Calculated properties

According to r²SCAN+rVV10, Zn(N3)2 (zinc diazide) in No. 14 has a VB1–VB2 splitting of 0.00 eV.
At the DFT (r2SCAN) level, ordered Mg0.25Zn0.75S in No. 6 shows a VB1–VB2 splitting of 0.01 eV.
At the DFT (r2SCAN) level, Cs3PdH7 in No. 127 shows a VB1–VB2 splitting of 0.71 eV.
At the DFT (r2SCAN) level, MgGeSe2 in No. 164 shows a VB1–VB2 splitting of 1.26 eV.